Calculated properties

We ran MS0 on CdAg2SiSSe3 (Cm) and found that its calculated band gap is 0.88 eV. We ran DFT-LDA on Ni2Sc3Mg (1 1 0) (P4/mmm) (thickness t = 6.7 Å) and found that its calculated band gap is 0.00 eV. We ran HSE12 on the (100) surface of stannite Cu2HgSiTe4 (I-42m) (9.1 Å film) and found that its calculated band gap is 0.59 eV. When CaIrRu (Imma) is calculated with r2SCAN meta-GGA, the calculated band gap is 0.00 eV.